Calculated properties

WMoGeSi3 (space group Amm2), (010) surface, 9.1 Å film
functional: PW91
remark: doubtful: it includes the strain energy of another functional's geometry
surface energy γ: 1.97 J/m²

(100)-oriented tetragonal MgCd$_4$S$_4$Te surface (space group No. 119), d$_{slab}$ = 8.6 Å
functional: WC
remark: doubtful: it includes the strain energy of another functional's geometry
surface energy γ: 0.43 J/m²

monoclinic Hf$_5$Nb$_3$N$_8$ (space group No. 10), neutral niobium on the hafnium site (Nb$_{Hf}$) (site 2 of 3), 32-atom supercell, elemental reference states
functional: revPBE
remark: doubtful: it includes the strain energy of another functional's geometry
E$_{form}$: 1.17 eV

CuBi (space group P63/mmc), (10-10) surface, 15.0 Å film
functional: PBE+D3(BJ)
work function: 3.98 eV

Cu, (001) surface slab, approximately 11 Å thick
functional: DFT (PBEsol)
cell length a: 2.530 Å
average nearest-neighbor distance: 2.501 Å
out-of-plane distance between the outermost atoms: 8.820 Å

K2NaInP2 (space group C2/c), Sn substituting for In, 1 in 4
functional: DFT (PBE)
cell length a: 9.461 Å
lattice constant b: 15.07 Å
c-axis lattice parameter: 6.701 Å
⟨d⟩ from the doped site to its 4 NNs: 2.704 Å
volumetric strain based on volume per atom: 1.223 %

ScN (space group Fm-3m), neutral N interstitial, 32-atom cell
functional: DFT (LDA)
remark: doubtful
N(E) within ~0.4 eV of E$_F$: 0.143 states/eV per atom

monoclinic Hg$_2$As$_3$I (space group No. 15)
functional: DFT (PBEsol)
Debye temperature Θ$_D$ from the average sound velocity: 169.9 K

PtPd3Ni2Si3 (space group Amm2), (010) surface, 5.3 Å film
functional: PET-OMat-S (machine-learned potential)
surface energy γ: 1.75 J/m²

(100)-oriented orthorhombic Ga$_2$AlAs$_2$Sb surface (space group No. 44), d$_{slab}$ = 8.4 Å
functional: DFT (PBE)
E$_{vac}$ − E$_{CBM}$: 4.06 eV

hcp Fe (space group P63/mmc), (0001) surface, 7.6 Å film
functional: DFT (LDA)
remark: doubtful
average nearest-neighbor distance: 2.308 Å
slab thickness between the outermost nuclei: 5.600 Å
separation of the closest pair of atoms: 2.308 Å

RuHfSr2O6 (space group C2/m), La(Sr) center, 1 in 8
functional: DFT (r2SCAN)
N(E) within ~0.4 eV of E$_F$: 0.245 states/eV per atom
spin polarisation near the Fermi level: -98.13 %
total spin magnetic moment of the cell: 7 Bohr magnetons
largest on-site spin moment: 1.049 Bohr magnetons

NiPd, (110) film, about 8 Å thick ({100} on the underlying cubic axes), with Au for the outermost Ni
functional: DFT (r2SCAN)
magnetic moment: 0.38 μB per atom

(001)-oriented NaCl-type HfC surface, d$_{slab}$ = 16.3 Å
functional: DFT (PBE)
average nearest-neighbor distance: 2.283 Å
slab thickness between the outermost nuclei: 13.96 Å
separation of the closest pair of atoms: 2.220 Å

monoclinic HfGeZrTiO$_8$ (space group No. 3)
functional: SevenNet-l3i5 (machine-learned potential)
K$_0$: 176 GPa

orthorhombic ScGe (space group No. 63)
functional: DFT (LDA)
volume: 18.0 Å^3/atom